Simulation summary

the Sr-Cu-Ga compound Sr2Cu9Ga8 (space group R-3m, no. 166) was studied in r2SCAN, where its volume per atom equals 16 Å3/atom.

the sodium barium gadolinium telluride NaBa2GdTe4 (space group I4/mmm, no. 139) was studied in r2SCAN+rVV10, where its volume per atom equals 38 Å3/atom.

Sc5OsSb3 (space group P63/mcm) was studied in r2SCAN, where its volume per atom equals 22 Å3/atom.

BaSrLaI7 (space group C2/m) was studied in r2SCAN+rVV10, where its volume per atom equals 73 Å3/atom.

Within r2SCAN, K2GeO3 (space group Cmc21) is found to have a volume per atom of 18 Å3/atom.

Within r2SCAN+U, Mo2HF7 (space group I41md) is found to have a volume per atom of 17 Å3/atom.

Within r2SCAN, the strontium ruthenium oxide Sr4Ru3O12 (space group R-3, no. 148) is found to have a volume per atom of 12 Å3/atom.

U4SeS (space group P-6m2, no. 187) was studied in r2SCAN, where its volume per atom equals 20 Å3/atom.

Within PBE, Mn2Fe4Co3Sn (space group R3m) is found to have a volume per atom of 12 Å3/atom.

V14GaBi (space group F23) was studied in PBEsol, where its volume per atom equals 14 Å3/atom.

the Fe-Ni-Sn compound FeNiSn (space group F-43m, no. 216) was studied in r2SCAN, where its volume per atom equals 16 Å3/atom.

the Na-Au compound Na5Au12 (space group I-4m2, no. 119) was studied in r2SCAN, where its volume per atom equals 21 Å3/atom.